Calculated properties

With DFT-HSE06, we obtain for a neutral Ge vacancy (6-fold site) in Ni6HfGe4 [P-6m2] (33-atom cell) a near-Fermi-level density of states (DOS, window half-width ≈ 0.4 eV) of 0.382 states/eV per atom. Calculations on a slab cut parallel to the (11-20) plane of C2MoSc (~8 Å thick, indexed on the ordered crystal's axes, outermost Sc replaced by Lu) with DFT-HSE06 yield a near-Fermi-level density of states (DOS, window half-width ≈ 0.2 eV) of 0.149 states/eV per atom, a spin polarization around the Fermi energy of 94.05 % and a max. atomic spin moment ms of 0.665 μB. Calculations on W replacing Ti in Al2Ir2Mn3Ti [P-4m2] (1/4 substitution) with MACE-MPA-0 (machine-learned potential) yield an energy of substitution of 1.33 eV. With GLLB-SC, we obtain for BaSrGa4Te8 [C222] an electron effective mass m* of 0.26 m₀. Calculations on NbSnTiV [F-43m] with DFT-PBEsol yield a bulk modulus K of 151 GPa. With MACE-MPA-0 (machine-learned potential), we obtain for HgMgSTe3Zn2 [Pm] an aggregate shear-wave velocity VS of 1.764 km s⁻¹ and a Debye temperature from elastic constants of 189.0 K. With AM05, we obtain for a neutral Sn vacancy (next to 6 Co) in CoCuSn2 [P-6m2] (32-atom cell) a near-Fermi-level density of states (DOS, window half-width ≈ 0.4 eV) of 0.762 states/eV per atom. Calculations on CuGaMg6O8 [P4/mmm] with DFT-r2SCAN yield a lattice parameter a of 4.205 Å and a c of 8.561 Å. With DFT-HSE06, we obtain for Al2Si2S5O [Cm] a ρ_calc of 2.718 g/cm3, a mean nearest-neighbour distance of 2.018 Å, a lattice parameter a of 5.703 Å, a b-axis length of 9.993 Å, a c of 6.174 Å and a ∠(a, c) of the conventional cell of 95.82 degrees. With SG4, we obtain for a 2D slab of Bi2Sb4SeTe8 (remark: doubtful) an electron affinity χ of 4.33 eV. With DFT-PBEsol, we obtain for the neutral P vacancy (3-fold site) in AsCaP2 [P-1] (32-atom simulation cell, with respect to the elemental phases) a ΔEf of 1.69 eV. With DFT-HSE06, we obtain for MgSnSi2O6 [C2/c] a computed widest DOS gap near the Fermi level EF of 4.248 eV and a computed gap between the highest occupied and lowest unoccupied levels of 4.248 eV. With DFT-r2SCAN, we obtain for Cd substituting for Mg in MgRh6SiAs3 [P-6m2] (16.7% Cd) a lattice parameter a of 7.221 Å, a c of 3.619 Å, a mean distance between the dopant and its 12 nearest neighbours of 3.023 Å and a relative change in volume per atom of 0.178 %. Calculations on Pt replacing W in 2H-tungsten diselenide (1/8 substitution) with r²SCAN+rVV10 yield a lattice parameter a of 3.360 Å, a c of 13.18 Å, a mean distance between the dopant and its 6 nearest neighbours of 2.557 Å and a relative change in volume per atom of 2.118 %. Calculations on the neutral Ga vacancy (site 1 of 4) in Ga4SSe3 [Pmn21] (32-atom simulation cell, with respect to the elemental phases) with SevenNet-l3i5+D3(BJ) (machine-learned potential) yield a ΔEf of 2.14 eV. With r²SCAN+SOC, we obtain for Al replacing B in W2B (ditungsten boride) [I4/mcm] (1/8 substitution) an energy of substitution of 2.06 eV.